{"formula": "A15 IrV3", "case": "vanadium-site Sn (Sn_V), 1 in 24", "xc": "OFR2", "electronic density of states near the Fermi level (within about 0.4 eV) [states/eV per atom]": 0.785}
{"formula": "Ta7MoSi4", "sg": "C2", "case": "middle pair", "xc": "r2SCAN meta-GGA", "electronic density of states near the Fermi level (within about 0.4 eV) [states/eV per atom]": 0.576, "E(pair) − E(isolated defects) [eV]": -0.058}
{"formula": "hexagonal Y3Ir2In4 intermetallic", "sg": "P-6", "case": "Ir-site Au (Au_Ir) (next to 3 In and 6 Y), 25% Au", "xc": "r2SCAN meta-GGA", "electronic density of states near the Fermi level (within about 0.4 eV) [states/eV per atom]": 0.476}
{"formula": "tetragonal MgPt6Bi intermetallic", "sg": "P4/mmm", "case": "neutral interstitial Mg (Mg_i), 32-atom cell", "xc": "HISS", "electronic density of states near the Fermi level (within about 0.4 eV) [states/eV per atom]": 0.324}
{"formula": "monoclinic yttrium iridium silicide (Y2IrSi2)", "sg": "C2/m", "case": "Ir-site Ag (Ag_Ir), 1 in 6", "xc": "r2SCAN+rVV10", "electronic density of states near the Fermi level (within about 0.4 eV) [states/eV per atom]": 0.558}
{"formula": "TiNbGaC", "sg": "P-6m2", "case": "neutral C interstitial, 32-atom cell", "xc": "SG4", "electronic density of states near the Fermi level (within about 0.4 eV) [states/eV per atom]": 0.341}
{"formula": "orthorhombic Ba2AuCu intermetallic", "sg": "Pmc2_1", "case": "Au-site Pd (Pd_Au), 1 in 8", "xc": "HSE03", "electronic density of states near the Fermi level (within about 0.4 eV) [states/eV per atom]": 0.585}
{"formula": "rhombohedral gold aluminum phosphide (Au4AlP10)", "sg": "R3m", "case": "neutral Al-on-Au antisite defect (Al_Au) (4-fold site), 30-atom cell", "xc": "rMS-RPBEl", "electronic density of states near the Fermi level (within about 0.4 eV) [states/eV per atom]": 0.133}
{"formula": "In4Sn4Bi3Sb", "sg": "P-43m", "xc": "HSEsol", "remark": "doubtful", "electronic density of states near the Fermi level (within about 0.4 eV) [states/eV per atom]": 0.226}
{"formula": "1T-hafnium(IV) telluride", "sg": "P-3m1", "case": "neutral Te monovacancy (V_Te), 27-atom cell", "xc": "r2SCAN+D3(BJ)", "electronic density of states near the Fermi level (within about 0.4 eV) [states/eV per atom]": 0.395}
{"formula": "Ti2NbZn3", "sg": "P4/mmm", "xc": "DFT (PBEsol)", "electronic density of states near the Fermi level (within about 0.4 eV) [states/eV per atom]": 0.856}
{"formula": "monoclinic Ca2PdPtIn intermetallic", "sg": "C2", "xc": "DFT (PBEsol)", "electronic density of states near the Fermi level (within about 0.4 eV) [states/eV per atom]": 0.400, "Hill-averaged shear modulus GH [GPa]": 29.24, "VRH-averaged elastic modulus E [GPa]": 77.13, "highest Γ-point phonon frequency of the simulation cell [cm⁻¹]": 206.7, "ΔE_mix vs. C2/c Ca2Pt2In and C2/c Ca2Pd2In [meV atom⁻¹]": -2.604, "Voigt-Reuss-Hill Poisson ratio ν_VRH": 0.319}
{"formula": "tetragonal zirconium antimonide (Zr3Sb4)", "sg": "I4/mmm", "xc": "mBEEF", "electronic density of states near the Fermi level (within about 0.4 eV) [states/eV per atom]": 0.497}
{"formula": "trigonal tantalum tin selenide (TaSn4Se10)", "sg": "P-3m1", "xc": "DFT-LDA", "electronic density of states near the Fermi level (within about 0.4 eV) [states/eV per atom]": 0.212}
{"formula": "triclinic TiRhPtPd intermetallic", "sg": "P-1", "xc": "AM05", "electronic density of states near the Fermi level (within about 0.4 eV) [states/eV per atom]": 0.642}
{"formula": "monoclinic Sb8Te3", "sg": "C2/m", "case": "neutral N interstitial (N_i), 33-atom cell", "xc": "r2SCAN+D3(BJ)", "electronic density of states near the Fermi level (within about 0.4 eV) [states/eV per atom]": 0.212}